Computed values

a free-standing (010) film of 6 cation layers cut from monoclinic (P21/c) HfO2 (at +3% biaxial strain, bare) was studied in r2SCAN+rVV10 (remark: not checked against measurements; the k-mesh can miss a band edge), where its electron affinity (EA) based on the bulk conduction band edge, averaged over the top and bottom surfaces equals 3.58 eV.